Calculations on Ni3PdAu2Zn2 (Fmmm) with SevenNet-l3i5 (machine-learned potential) (remark: doubtful: the cell and its end members may not have kept one structure) yield a ΔH_mix relative to Ni2AuZn (P4/mmm) and Pd2AuZn (P4/mmm) of 14.33 meV/atom.